First-principles data

Q: What does r2SCAN+rVV10 give for tetragonal (P42/nmc) ZrO2 with Ge on 6.25% of the cation sites (clamped to the polar phase's (111) plane at -2% biaxial strain, in its own lowest orientation, one quasi-random Zr30Ge2O64 cell)?
A: The mean Born effective charge of Ge is 3.96 e, the mean Born effective charge of Zr is 5.39 e and the mean Born effective charge of O is -2.65 e.